Computed values

According to DFT (r2SCAN), a (100)-oriented Y5AuTe4 surface (#87) has an E_surf of 0.72 J m⁻².
At the DFT (r2SCAN) level, K2Mg2Si2O7 (#162) shows an elastic shear modulus of 81 GPa and a Young's modulus of 199 GPa.
At the DFT (r2SCAN) level, Ba3NiO4 (R-3c) (remark: the magnetic order is undecided) shows a net magnetic moment μ of 0.25 μB per atom.
According to hybrid DFT (HSE06), ScGaN2 (#156) has a calculated bandgap energy of 3.71 eV.
According to DFT (r2SCAN), ScHf6N (#15) has a net magnetic moment μ of 0.00 μB per atom.
At the the study of adsorption in HSE06+D4 (starting from r²SCAN+rVV10's structures) level, a (010)-oriented terbium(III) telluride surface (#70) shows a ΔE_O* (HSE06+D4) of 0.51 eV, a ΔE_S* (HSE06+D4) of -0.50 eV and a ΔE_O* − ΔE_S* at the HSE06-D4 level of 1.008 eV.
According to DFT (r2SCAN), a (103)-oriented Nb3C2 surface (#70) has a workfunction of 3.81 eV.
According to r²SCAN+rVV10, Nb5Si2As (#140) has an elastic shear modulus of 124 GPa and a Young's modulus of 309 GPa.
At the DFT (r2SCAN) level, MnNi2 (#123) shows an elastic shear modulus of 97 GPa and a Young's modulus of 246 GPa.
At the r²SCAN+rVV10 level, Ba2Ag2HfSe5 (#12) shows an atomic volume of 26.3 Å3/atom.
At the DFT (r2SCAN) level, Ba24FeMo7O48 (P1) (remark: the magnetic order is undecided) shows a maximum local magnetic moment of 2.29 μ_B, a volume magnetization μ0M of 0.04 T and an energy gain of the FM state over the most stable alternative spin configuration of 0.0 meV per magnetic atom.
According to r²SCAN+rVV10, zinc telluride (#180) has a crystallographic density Dx of 6.29 g/cm3, a signed distance to the hull of all other phases (positive above) of 141 meV per atom and an energy of cohesion of 2.49 eV per atom. When ZnTe (F-43m) is measured, the density is 5.64 g/cm³ (300 K). When ZnTe (ZnS type, F-43m) is measured, the cohesive energy is 109 kcal/mol, or 2.36 eV per atom (atomization enthalpy at 298 K, thermochemical cycle).
At the r²SCAN+rVV10 level, a (10-12)-oriented EuZn2Sb2 surface (#164) shows a workfunction of 3.99 eV.
At the DFT (r2SCAN) level, Ti3V3N (Fd-3m) shows a crystallographic density Dx of 5.52 g/cm3, a signed distance to the hull of all other phases (positive above) of 83 meV per atom, an energy of cohesion of 5.24 eV per atom and an electronic density of states at the Fermi level N(EF) of 1.10 per eV per atom.
At the derived from HSE06, and from the study of doping limits (r²SCAN, against HSE06's band edges) level, In6TeO12 (#148) shows a Fermi energy range ΔEF between the two doping limits of 2.14 eV.
At the vdW-DF-cx level, alpha-gallium germanium telluride shows a crystallographic density Dx of 5.42 g/cm3 and a signed distance to the hull of all other phases (positive above) of 2 meV per atom. As measured, it has a density of 5.46 g/cm³ (rhombohedral, calculated from lattice parameters, X-ray).
According to r²SCAN+rVV10, LaCuSb2 (#129) has an elastic shear modulus of 30 GPa and a Young's modulus of 78 GPa.
According to r²SCAN+rVV10, Hg2ZnSe2S (#36) has an atomic volume of 25.4 Å3/atom.
According to r²SCAN, against HSE06's band edges, a Zn_Al center in Na3Ca3AlP4 (#186) has an EC − ED of 1.80 eV, an acceptor CTL w.r.t. VBM of 0.10 eV and an ionisation energy of the defect's deepest level with respect to the closer band edge of 0.10 eV.
At the DFT (r2SCAN) level, a (211)-oriented HfCrCo surface (#38) shows an E_surf of 2.43 J m⁻².
At the DFT (r2SCAN) level, BaIn (Pm-3m) shows a crystallographic density Dx of 5.31 g/cm3, a signed distance to the hull of all other phases (positive above) of 49 meV per atom, an energy of cohesion of 2.75 eV per atom and an electronic density of states at the Fermi level N(EF) of 0.08 per eV per atom.
At the DFT (r2SCAN) level, a (10-11)-oriented Pt9Ga3B4 surface (#190) shows an E_surf of 1.41 J m⁻².
According to hybrid DFT (HSE06), monoclinic silver orthovanadate has a net magnetic moment μ of 0.00 μB per atom.
At the DFT (r2SCAN) level, the (0001) surface of Li4CdO3 (R-3m) shows an E_surf of 0.64 J m⁻².
At the r²SCAN+rVV10 level, Ba2InO4 (I4/mmm) shows an atomic volume of 16.7 Å3/atom.
At the the study of adsorption in HSE06 (starting from r²SCAN's structures) level, a (31-1)-oriented Y2Hf2N3 surface (#12) shows a H adsorption energy (HSE06) of -1.103 eV.
According to DFT (r2SCAN), Na3Pd (#225) has a crystallographic density Dx of 3.19 g/cm3, a signed distance to the hull of all other phases (positive above) of 85 meV per atom, an energy of cohesion of 1.82 eV per atom and an electronic density of states at the Fermi level N(EF) of 0.35 per eV per atom.
At the DFT (r2SCAN) level, Sn2(PO4)Cl (Ama2) shows an energy of the self-trapped electron level below the conduction band edge of 2.52 eV and an electron self-trapping energy of 0.83 eV.
According to r²SCAN+U, TbVO3 (Pnma) has an atomic volume of 11.3 Å3/atom.
At the DFT (r2SCAN) level, Mg3Zn11 (#71) shows a net magnetic moment μ of 0.00 μB per atom.
At the DFT (r2SCAN) level, V2OsC (#194) shows an elastic shear modulus of 144 GPa and a Young's modulus of 373 GPa.
At the hybrid DFT (HSE06) level, Ruddlesden-Popper Sr2TiO4 (I4/mmm) (remark: or more) shows a HSE06 electron effective mass along the heaviest direction of 50 mₑ.